compound  system  method  remark  result
O-precovered W(110) (θ = 0.5 ML, threefold hollows, 2×1 structure)  reaction Ru(EtCp)2 → Ru(EtCp)* + EtCp* (Ru(EtCp)2 = bis(ethylcyclopentadienyl)ruthenium), 1.13 nm² supercell  rev-vdW-DF2//r2SCAN+rVV10  r2SCAN+rVV10 missed its lab check on barriers; the saddle covers only part of the step  activation barrier from the adsorbed state 1.29 eV; E_TS − E(separated reactants) 0.44 eV
amorphous MoO3 slab with a surface OH density of 4.1 per nm², modeling the native oxide on molybdenum  HfCl4 adsorbed on a full inhibitor layer of ethanol (bound by EtOH + OH* → C2H5O* + H2O; 3.4 per nm²), 1.46 nm² supercell  transition-state theory on optB88-vdW//r2SCAN+rVV10  not checked against measurements; one patch of a glass that a learned potential made; with estimated vibrations  Arrhenius activation energy of molecular desorption at 250 °C 1.69 eV; log10 of the rate constant for non-dissociative desorption in s⁻¹ at 150 °C -2.3; log10 of the rate constant for non-dissociative desorption in s⁻¹ at 250 °C 1.5; log10 of the rate constant for non-dissociative desorption in s⁻¹ at 350 °C 4.1
bare TiN(100)  reaction MoO2Cl2 → MoO2Cl* + Cl* at a full inhibitor layer of 2,2,6,6-tetramethyl-3,5-heptanedione (enol) (bound by Hthd → C11H19O2* + ½ H2; 1.7 per nm²), 1.78 nm² cell  optB88-vdW//r2SCAN+rVV10  not checked against measurements; its electronic state is in doubt; the top may be a constrained point on the way into the layer  E_TS − E(separated reactants) -1.14 eV; transition-state energy difference between the inhibited and uninhibited surfaces (inhibited − uninhibited, each at its best site) 2.34 eV
a-HfO2 slab with 6.7 surface OH per nm²  reaction Si3H8 → SiH2(SiH3)* + SiH3*, surface cell area 1.19 nm², p = 10 Pa  transition-state theory on rev-vdW-DF2//r2SCAN+rVV10  this method missed its lab check on sticking probabilities; a higher saddle may lie on the way; a lower path may exist; one patch of a glass that a learned potential made; other bonds change too; with estimated vibrations  log k (base 10, k in s⁻¹) for the surface reaction from the adsorbed state at 250 °C 0.9
a-SiO2 slab with 4.1 surface OH per nm²  dicarbonyl(cyclopentadienyl)cobalt adsorbed on a full inhibitor layer of (dimethylamino)trimethylsilane (bound by SiMe3(NMe2) + H* → SiC3H9* + C2H7N; 2.8 per nm²), less one molecule per cell,, 1.45 nm² supercell  ωB97M-V//r2SCAN+rVV10  not checked against measurements; one patch of a glass that a learned potential made; the slab has a lower form  molecular ΔE_ads (negative for binding) -0.69 eV
clean Ru(0001)  reaction CCTBA → C12H9Co2O6* + H* (by C-H scission; CCTBA = dicobalt hexacarbonyl tert-butylacetylene) at a full inhibitor layer of aniline (bound by aniline → C6H6N* + ½ H2; 1.9 per nm²), less one molecule per cell,, 1.57 nm² supercell  r2SCAN+rVV10  not checked against measurements  E_TS − E(separated reactants) -7.43 eV; activation barrier from the adsorbed state 0.11 eV; transition-state energy difference between the inhibited and uninhibited surfaces (inhibited − uninhibited, each at its best site) -0.40 eV; reaction energy to the adsorbed products, relative to the separated reactants -8.15 eV
clean (001) surface of C54-type TiSi2  H2O adsorbed on a full inhibitor layer of pyridine (bound by pyridine → C5H4N* + H*; 3.8 per nm²), 1.57 nm² supercell  RPBE//r2SCAN+rVV10  r2SCAN+rVV10 missed its lab check on layers' densities and losses; the slab has a lower form  molecular ΔE_ads (negative for binding) 0.17 eV
amorphous Al2O3 with 7.2 OH per nm²  reaction [C6H5FN]* + MoCl5 → Cl* + [C6H5FN]MoCl4 at a full inhibitor layer of FC6H4NH2 (bound by FC6H4NH2 + OH* → C6H5NF* + H2O; 3.6 per nm²), 1.11 nm² cell  HSE06-D3(BJ)//r2SCAN+rVV10  not checked against measurements; in the adsorbed product the ligand only bridges to the surface; one patch of a glass that a learned potential made; the slab has a lower form  reaction energy to the adsorbed products, relative to the separated reactants 0.46 eV
clean Cu(111)  reaction [C2H2N3]* + Ru(tmm)(CO)3 → [C2H2N3]Ru(tmm)(CO)2* + CO (Ru(tmm)(CO)3 = tricarbonyl(trimethylenemethane)ruthenium) at a full inhibitor layer of 1,2,4-triazole (bound by triazole → C2H2N3* + ½ H2; 5.4 per nm²), surface cell area 1.48 nm², p = 10 Pa  transition-state theory on rev-vdW-DF2//r2SCAN+rVV10  not checked against measurements; with estimated vibrations  Arrhenius activation energy for desorption of the gaseous product at 250 °C 0.26 eV; log10 of the desorption rate constant of the gaseous product in s⁻¹ at 250 °C 12.0
clean Pt(111)  H2O adsorbed on a full inhibitor layer of butylphosphonic acid (bound by BuPO3H2 → PC4H10O3* + ½ H2; 4.8 per nm²), 1.67 nm² supercell  transition-state theory on r2SCAN+rVV10  this method missed its lab check on layers' densities and losses  Arrhenius activation energy of molecular desorption at 250 °C 0.30 eV; log10 of the pre-exponential for desorption of the adsorbed molecule without reaction, in s⁻¹, at 250 °C 15.8; log10 of the rate constant for non-dissociative desorption in s⁻¹ at 150 °C 12.2; log10 of the rate constant for non-dissociative desorption in s⁻¹ at 250 °C 12.9
Si(100)-(2×1), with one H on each dimer atom, carrying the product of Si-H* + Ru(C6H6)(chd) → Si-Ru(C6H6)(chd·H)*  H2 adsorbed, 1.18 nm² supercell  transition-state theory on r2SCAN+rVV10  not checked against measurements  log10 of the pre-exponential for desorption of the adsorbed molecule without reaction, in s⁻¹, at 250 °C 12.3; log10 of the rate constant for non-dissociative desorption in s⁻¹ at 150 °C 12.5; log10 of the rate constant for non-dissociative desorption in s⁻¹ at 250 °C 12.5; log10 of the rate constant for non-dissociative desorption in s⁻¹ at 350 °C 12.5; log10 of the rate constant for non-dissociative desorption in s⁻¹ at 450 °C 12.4
hydroxylated (0001) surface of hexagonal La2O3 with 10.0 OH groups per nm²  reaction MoO2Cl2 → MoO2Cl* + Cl*, surface cell area 1.20 nm², p = 10 Pa  transition-state theory on optB88-vdW//r2SCAN+rVV10  r2SCAN+rVV10 missed its lab check on sticking probabilities; a higher saddle may lie on the way; an unconfirmed saddle; includes a surface proton's move; other bonds change too; the product can fall back, so it assumes a further step that takes 1 s; the product is barely a minimum; the slab has a lower form; the surface has many forms, and lower ones may exist; with estimated vibrations  log10 of the net rate per site in s⁻¹ at 150 °C, for this reaction in the absence of competing ones -0.2; log10 of the net rate per site in s⁻¹ at 250 °C, for this reaction in the absence of competing ones -0.1; log10 of the net rate per site in s⁻¹ at 350 °C, for this reaction in the absence of competing ones 0.0; log10 of the net rate per site in s⁻¹ at 450 °C, for this reaction in the absence of competing ones 0.0
hydroxylated monoclinic ZrO2(-111), with 4.5 bridging OH per nm², carrying the product of Ru(chd)(CO)3 → Ru(chd)(CO)2* + CO  reaction Ru(chd)(CO)2* + H2 → Ru(chd)(CO)2(H2) (which leaves the surface), 1.33 nm² cell, gas at 10 Pa  transition-state theory on ωB97M-V//r2SCAN+rVV10  not checked against measurements  activation energy of the reaction from the adsorbed state, from the local Arrhenius slope at 250 °C 0.81 eV; log k (base 10, k in s⁻¹) for the surface reaction from the adsorbed state at 250 °C 4.6; log10 of the reverse rate constant in s⁻¹ at 250 °C 8.7; Arrhenius activation energy for desorption of the gaseous product at 250 °C 0.61 eV; log10 of the desorption rate constant of the gaseous product in s⁻¹ at 250 °C 11.8; log10 of the reaction probability per impingement at T = 250 °C -8.1